First-principles data

At the DFT-r2SCAN level, Fe₃Ga₂(112̄0) (space group R3̄m) (6.1 Å thick film) shows a density of states within about 0.2 eV of the Fermi energy of 0.531 states/eV per atom, a spin polarization near the Fermi level of -28.62 % and a largest on-site spin moment of 2.825 Bohr magnetons.